Simulation summary

* the reaction MoO(CH2CHCH2)* → MoO* + CH2CHCH2* on Mo(111): rev-vdW-DF2 (remark: this method missed its lab check; DFT didn't follow the whole path) activation energy from the adsorbed reactant 0.59 eV
* reaction Ru(cymene)(chd)* → Ru(chd)* + cymene* on Ru(10-11), chd: 1,3-cyclohexadiene, cymene: p-cymene: r2SCAN+rVV10//rev-vdW-DF2 (remark: the same calculation in rev-vdW-DF2 missed its lab check; the program warned about an electronic state; the path may rise further; only an estimate, as no saddle converged) activation energy from the adsorbed reactant 1.38 eV, saddle-point energy with respect to the gaseous reactant -1.12 eV
* the reaction C2H5* → CH3CH* + H* on Ir(100): RPBE//rev-vdW-DF2 activation energy from the adsorbed reactant 0.21 eV
* Mo(NH2)(PF3)* dissociation to Mo(NH2)* + PF3* on β-Mo2N(001) (Mo/N termination): optB88-vdW//rev-vdW-DF2 (remark: the same calculation in rev-vdW-DF2 missed its lab check; further bonds break past the saddle; the top lies below the separated reactants or products) activation energy from the adsorbed reactant 0.30 eV
* surface dissociation step HfHCl2* + * → HfHCl* + Cl* on Hf/N-terminated HfN(100): RPBE//rev-vdW-DF2 activation energy from the adsorbed reactant 0.69 eV
* the reaction SiHN(C(CH3)(NCH3))(CH3)* → Me-amd* + SiH* on Co(0001), Me-amd: N,N'-dimethylacetamidinate: optB88-vdW//rev-vdW-DF2 (remark: the same calculation in rev-vdW-DF2 missed its lab check) activation energy from the adsorbed reactant 0.22 eV
* dissociation of adsorbed AlCl3 into adsorbed AlCl2 and Cl on Al/Ir-terminated IrAl(110) with 3.9 preadsorbed Al atoms per nm², supercell area of 1.02 nm²: rev-vdW-DF2 (remark: this method missed its lab check on clean surfaces' barriers; it may split as it lands) activation energy from the adsorbed reactant 0.66 eV
* fragmentation of surface-bound Al(C2H5)3 into surface-bound Al(C2H5)2 and C2H5 on aluminum-terminated Al3Ti(110) with 17.1 predeposited aluminum atoms per square nanometer, supercell area of 1.4 nm²: RPBE//rev-vdW-DF2 (remark: the surface itself rearranges; the reactant is unbound in this method, so this means little) activation energy from the adsorbed reactant 0.13 eV
* the reaction CH3O* → CH3* + O* on Al-terminated NiAl(100): rev-vdW-DF2 (remark: this method missed its lab check) activation energy from the adsorbed reactant 1.56 eV
* the reaction SiCl2CH3* → SiClCH3* + Cl* on Mo/Si-terminated tetragonal MoSi2(110): optB88-vdW//rev-vdW-DF2 (remark: the same calculation in rev-vdW-DF2 missed its lab check) activation energy from the adsorbed reactant 0.05 eV
* dissociation of adsorbed CHCHCH into adsorbed C2H2 and CH on Ni/Si-terminated NiSi(010) (lattice parameters b < a < c): optB88-vdW//rev-vdW-DF2 (remark: the same calculation in rev-vdW-DF2 missed its lab check; the barrier may be too low, as DFT didn't follow the whole path) activation energy from the adsorbed reactant 0.94 eV
* the reaction Rh(acac)(CO)2* → Rh(acac)(CO)* + CO* on Rh(111) precovered with 7.6 CO per nm², 1.57 nm² cell, acac: acetylacetonate: rev-vdW-DF2 (remark: this method missed its lab check on clean surfaces' barriers) activation energy from the adsorbed reactant 0.30 eV, saddle-point energy with respect to the gaseous reactant -2.08 eV, difference in gas-referenced transition-state energy between the covered and clean surfaces (covered − clean) 0.95 eV
* reaction HI* → H* + I* on Al-terminated θ-CuAl2(001) precovered with 6.8 I per nm², supercell area of 1.46 nm²: r2SCAN+rVV10//rev-vdW-DF2 (remark: the same calculation in rev-vdW-DF2 missed its lab check on clean surfaces' barriers; the surface itself rearranges; the barrier may be too low, as DFT didn't follow the whole path) activation energy from the adsorbed reactant 0.75 eV, E_a,rev (from separately adsorbed products) 1.10 eV, saddle-point energy with respect to the gaseous reactant 0.47 eV
* decomposition of surface-bound CHNH2 to surface-bound CNH2 and hydrogen adatom on Pt(111): r2SCAN+rVV10//rev-vdW-DF2 (remark: the same calculation in rev-vdW-DF2 missed its lab check) activation energy from the adsorbed reactant 0.77 eV
* AlH(CH3)2* dissociation to AlH(CH3)* and CH3* on the Al-terminated RuAl(100) surface at a precoverage of 22.3 Ru nm⁻², supercell area of 1.07 nm²: r2SCAN+rVV10//rev-vdW-DF2 (remark: the same calculation in rev-vdW-DF2 missed its lab check on clean surfaces' barriers; a bond is so stretched that an adsorbate may be little more than its pieces; the program warned about an electronic state; an adsorbed state may be short-lived; it may split as it lands; the layer has a lower arrangement that the search missed; the layer is metastable; further bonds break past the saddle) activation energy from the adsorbed reactant 0.15 eV
* reaction Al(CH3)(Cp)* → Al(CH3)* + (Cp)* on Al-terminated Ni2Al3(10-11): r2SCAN+rVV10//rev-vdW-DF2 (remark: the same calculation in rev-vdW-DF2 missed its lab check) activation energy from the adsorbed reactant 0.35 eV
* the reaction Ti(N(CH3)2)4* → Ti(CH3NCH2)(N(CH3)2)3* + H* on Si-terminated C54-TiSi2(111) precovered with 8.8 Cl per nm², 1.82 nm² cell: r2SCAN+rVV10//rev-vdW-DF2 (remark: the same calculation in rev-vdW-DF2 missed its lab check on clean surfaces' barriers; the surface itself rearranges; an adsorbed state may be short-lived; only a state on top of the layer, and a chemisorbed one may have been missed; the layer has a lower arrangement that the search missed; the layer rearranges into a higher form than its reference, and a lower one may exist; may include a further rebuilding of the surface) activation energy from the adsorbed reactant 1.29 eV
* elementary step CoI* → Co* + I* on Co/Si-terminated CoSi2(110): optB88-vdW//rev-vdW-DF2 (remark: the same calculation in rev-vdW-DF2 missed its lab check) activation energy from the adsorbed reactant 0.21 eV
* reaction Si2H6* → SiH3SiH2* + H* on Si-terminated IrSi(011) (axes b < a < c) precovered with 2.5 CH2CHCH2 per nm², supercell area of 1.57 nm²: rev-vdW-DF2 (remark: this method missed its lab check on clean surfaces' barriers; it may split as it lands; the saddle has no imaginary mode on a rigid slab; the saddle is mainly another motion than the bond's breaking) activation energy from the adsorbed reactant 0.19 eV
* dissociation of adsorbed SiH2I2 into SiHI2* and H* on Si-terminated NbSi2(10-12) bearing 7.8 CH3 per nm², supercell area of 1.53 nm²: r2SCAN+rVV10//rev-vdW-DF2 (remark: the same calculation in rev-vdW-DF2 missed its lab check on clean surfaces' barriers; the surface itself rearranges; an adsorbed state may be short-lived; it may split as it lands; the layer rearranges into a higher form than its reference, and a lower one may exist; may include a further rebuilding of the surface) activation energy from the adsorbed reactant 1.19 eV
* MoO2Cl2* → MoO2Cl* + Cl* on Si-terminated Mo3Si(110) with 7.4 Cl nm⁻² preadsorbed, supercell area of 1.35 nm²: rev-vdW-DF2 (remark: this method missed its lab check on clean surfaces' barriers; the layer rearranges into a higher form than its reference, and a lower one may exist; the barrier may be too high, as the path starts above the reactants' lowest state; the saddle is mainly another motion than the bond's breaking) activation energy from the adsorbed reactant 1.56 eV
* H transfer to the surface (AlH(CH3)2* → Al(CH3)2* + H*) on the Al-terminated Al3Ta(110) slab with a preadsorbed Br layer of 7.2 atoms nm⁻², supercell area of 1.4 nm²: r2SCAN+rVV10//rev-vdW-DF2 (remark: the same calculation in rev-vdW-DF2 missed its lab check on clean surfaces' barriers; the surface itself rearranges; the layer rearranges into a lower form than its reference; the layer has a lower arrangement that the search missed; the barrier may be too high, as the path starts above the reactants' lowest state; the saddle has no imaginary mode on a rigid slab; counts from the reactant's rearranged layer; the top may be too high, as its layer is in a higher form than the reactant's; may include a further rebuilding of the surface) activation energy from the adsorbed reactant 0.97 eV
* CCHCHCHC(a) → CCHCHCC(a) + H(a) on the Si-terminated (110) face of Mo5Si3: RPBE//rev-vdW-DF2 (remark: the barrier may be too low, as DFT didn't follow the whole path; a much lower path may exist) activation energy from the adsorbed reactant 1.44 eV